Simulation summary

| Crystal | Symmetry | System | Functional | Calculated smallest direct gap [eV] |
|---|---|---|---|---|
| GeMg2O6Ti | R3 | +3.6% equibiaxial strain in (0001), other strain components zero | RPBE | 2.714 |